Simulation summary

We ran rev-vdW-DF2 on *CCHCCH2O → *CCHCCHO + *H over Ru(10-11) and found that its C–H distance in the transition state, breaking bond is 1.46 Å, its ν_imag of the transition state (magnitude, slab frozen) is 706 1/cm, its total net Bader charge of the adsorbed species in the TS geometry is -1.24 e and its change in forward activation energy on including zero-point energy is -0.17 eV.